Calculated properties

crystal & space group & system & functional & result \\
\hline
RbHf6(CN2)2F21 & Cm & - & r2SCANh & theoretical least direct gap 4.93 eV; theoretical band gap with spin-orbit coupling 4.91 eV; density 5.11 g/cm³; energy above competing phases 31 meV/atom \\
Mo9TcGe2B4 & Cm & no spin & r2SCAN & volume 12.8 Å³ per atom \\
NdZn2Al2 & I4/mmm & - & r2SCAN & density 5.76 g/cm³; energy above competing phases -49 meV/atom; states at Fermi level 0.27 per eV per atom \\
InHf2O4N & Cmcm & - & r2SCAN & density 8.08 g/cm³; energy above competing phases 102 meV/atom; cohesive energy 6.68 eV/atom \\
BiTeF & P4/nmm & - & r2SCAN & volume 22.5 Å³ per atom \\
gamma-Zn3(PO4)2 & P21/c & temperature: 300 & Boltzmann equation in PET-MAD, on a structure that the potential relaxed and DFT didn't & share of the lattice thermal conductivity that is tunnelling between modes at 300 K by the Boltzmann equation in a learned potential 32.00 %; share of the heat-carrying phonons' scattering that is by four-phonon collisions at 300 K by the Boltzmann equation in a learned potential 20.0 %; free path beyond which half of the heat is carried at 300 K by the Boltzmann equation in a learned potential 3.8 nm; lattice thermal conductivity along a at 300 K by the Boltzmann equation in a learned potential 1.41 W/(m K); lattice thermal conductivity along b at 300 K by the Boltzmann equation in a learned potential 0.91 W/(m K); lattice thermal conductivity along c at 300 K by the Boltzmann equation in a learned potential 1.47 W/(m K) \\
Mn3Ge & Cmcm & double counting: fixed, bands: r2scan, kelvin: 600 & r2SCAN+DMFT at 600 K with a fixed double counting, paramagnetic, with an assumed rate for phonons & resistivity at 600 K by DMFT 190 μΩ cm; paramagnet's Seebeck coefficient at 600 K by DMFT -1 μV/K \\
SrCaVMoO6 & P21 & - & r2SCAN & volume 11.7 Å³ per atom \\
Sb3AsO6 & P21 & pair: As Sb & PET-MAD, in a cluster expansion on structures that the potential relaxed and DFT didn't & ordering energy by a learned potential's cluster expansion 12 meV per atom \\
K2BiNi2V3O12 & I41/acd & - & r2SCAN+U & volume 12.7 Å³ per atom \\
NbGaAl4 & P6322 & spin-orbit: if heavy & linear response in r2SCAN & electron-phonon coupling λ 1.36 \\
LaAg6Zn2In4 & Ibam & - & r2SCAN & formation energy -0.19 eV per atom \\